DFT results

| Compound | Space group | Case | Method | Remark | Result |
|---|---|---|---|---|---|
| Sr₂OIBr | No. 46 | -0.75% (100) biaxial strain | r2SCAN+SOC | - | energy relative to the unstrained structure 0.457 meV atom⁻¹; direction-averaged in-plane stress σ_ip (positive for tension) -0.334 GPa |
| barium aluminum niobate (Ba₂AlNbO₆) | No. 225 | +3% [111] uniaxial strain, lateral dimensions fixed | HSE06+BSE | - | lowest direct exciton binding energy 0.767 eV; index of refraction n at a wavelength of 589 nm accounting for electron-hole attraction 2.268 |
| manganese hexafluorotitanate (MnTiF₆) | No. 225 | under uniaxial strain of +2% in the [111] direction | HSE06 | without LO-TO splitting | maximum zone-center phonon frequency (no LO-TO splitting) 660 cm⁻¹ |
| YScCdAg | No. 99 | - | PBEsol | without LO-TO splitting | maximum zone-center phonon frequency (no LO-TO splitting) 186 cm⁻¹ |